compound & space group & case & method & remark & net spin moment [Bohr magnetons per atom] \\
\hline
MnCoPt6Pd2Ni2 & Pm & - & HSE06 & - & 0.93 \\
orthorhombic FePtPd6Ni8 & No. 65 & - & r2SCAN & - & 0.78 \\
tetragonal CoCu2Al2 & No. 107 & - & HISS & - & 0.34 \\
monoclinic NbCr2Se2S4 & No. 8 & - & HSE06 & - & 0.59 \\
tetragonal Sc4TiIn5 & No. 123 & - & LDA & - & 0.00 \\
Co2Pt & C2/m & (100) surface, 3.9 Å film & HSE06 & - & 1.64 \\
tetragonal RhPd4Ni4 & No. 139 & - & WC & - & 0.62 \\
TaTi2O6 & P42/mnm & (001) surface, 8.9 Å film & HSEsol & - & 0.11 \\
tetragonal FeRhPd & No. 129 & - & PBEsol & - & 1.02 \\
PdNi5 & P-3m1 & - & r2SCAN & - & 0.68 \\
Mn3Co2 & C2/c & (001) surface, 5.8 Å film & LDA & doubtful & 1.27 \\
orthorhombic Fe5Ir & No. 65 & (100) face, 4.0 Å film & HSE06 & - & 2.64 \\